When unstrained KNbO3 (Amm2) is measured, the refractive index is 2.33 (at 633 nm). At the HSE06+BSE level, KNbO3 (No. 221) (ε_[001] = -0.5%, uniaxial) shows a reflectance at 589 nm of 20.36 % and a refractive index at 589 nm of 2.645.
According to HSE12, IrRh7 (No. 225) has a calculated band gap of 0.00 eV.
At the GGA-PBEsol level, SbAlPAs (No. 109) shows a density of states within about 0.2 eV of the Fermi level of 0.329 states/eV per atom.
According to WC, Pb2ScBiO6 (No. 148) has a calculated band gap of 1.60 eV.
At the rMS-RPBEl level, Pt2Au3 (R-3m) (at 2 GPa) shows a volume of 16.0 Å³/atom.
According to r²SCAN+SOC, AuBiAs (P213) has a density of states within about 0.4 eV of the Fermi level of 0.436 states/eV per atom.
According to PET-OMAD-S (machine-learned potential), IrRh6Cd (P4/mmm) has a shear modulus (Hill average) of 131.3 GPa, a Young's modulus (Hill average) of 336.4 GPa, an elastic constant C11 of 410.9 GPa, an elastic constant C12 of 186.7 GPa, an elastic constant C13 of 186.9 GPa and an elastic constant C33 of 367.5 GPa.
At the DFT-LDA level, MgB2Se4 (No. 87) shows a calculated band gap of 1.12 eV.
According to mBEEF, Ta5S8 (C2/m) (+2.4% biaxial strain in the (100) plane) has a density of states within about 0.4 eV of the Fermi level of 0.386 states/eV per atom.
At the PET-OMat-S (machine-learned potential) level, Sc4CoZnAlGa (R3m) shows a volume of 18.2 Å³/atom.
At the r²SCAN+D3(BJ) level, C31H16Br2N9 (No. 2) (remark: doubtful: the gap is so narrow that the bands may be crossed or inverted) shows a calculated smallest direct gap of 0.022 eV.
According to PET-OMat-S+D3(BJ) (machine-learned potential), Bi3SbSeTe5 (No. 160) ((0001) plane strained biaxially by +2%) has an energy relative to the unstrained cell of 3.898 meV/atom and a mean in-plane stress, positive in tension of 0.956 GPa.
At the r²SCAN level, PdSiSe (No. 29) shows an elastic Debye temperature of 386.0 K.
At the HSE level, Ba2CoAgN2 (Pmmm) shows a magnetic moment of 0.00 μB/atom.
According to mBEEF, CrAg3 (No. 139) (remark: doubtful: it includes the strain energy of another functional's geometry) has a formation energy of 0.14 eV/atom.
According to MACE-MPA-0 (machine-learned potential), NiAuIn3 (No. 10) (remark: without LO-TO splitting) has a highest zone-center phonon of 166 cm-1.
According to r²SCAN+rVV10, Mn5Fe (No. 8) ((100) plane strained biaxially by -1.6%) has a density of states within about 0.2 eV of the Fermi level of 1.156 states/eV per atom.
At the rSCAN level, YNi4Si6 (No. 121) (using the YRu4Si6 cell parameters) shows a calculated band gap of 0.00 eV.
According to r²SCAN+rVV10, cubic perovskite TlNiF3 (remark: not the ground state) has a formation energy of -2.15 eV/atom.
At the MVS level, Sc3YN2 (No. 194) (P = 6 GPa) shows a calculated band gap of 0.00 eV.
At the SevenNet-l3i5 (machine-learned potential) level, AuInSn4 (No. 119) (remark: without LO-TO splitting) shows a highest zone-center phonon of 141 cm-1.
According to MACE-MPA-0 (machine-learned potential), Ta5Os (Cmmm) (remark: without LO-TO splitting) has a highest zone-center phonon of 175 cm-1.
At the HSE level, Ca3Mg3In2Ga (No. 189) shows a formation energy of -0.37 eV/atom.
According to EAM (force field), Fe3CoNi12 (No. 123) has a volume of 11.1 Å³/atom.